Formula & Case & Theory & Remark & Binding energy of occupied level 12 (counted from the highest, with levels of like energy grouped) [eV] & Binding energy of occupied level 13 (counted from the highest, with levels of like energy grouped) [eV] & Binding energy of occupied level 14 (counted from the highest, with levels of like energy grouped) [eV] & Binding energy of occupied level 15 (counted from the highest, with levels of like energy grouped) [eV] \\
\hline
gaseous SF3Br & name: bromotrifluorosulfur & G0W0@ωB97X-D3(BJ)//ωB97X-D3(BJ) & not checked against measurements & 24.1 & 26.9 & 37.1 & 40.0 \\